DFT results

| crystal | space group | theory | remark | mixing enthalpy with respect to P2/m TaNbO₅ and P2/m VNbO₅ [meV per atom] |
|---|---|---|---|---|
| TaVNb2O10 | Pm | TPSS | doubtful: it includes the strain energy of another functional's geometry | 2.773 |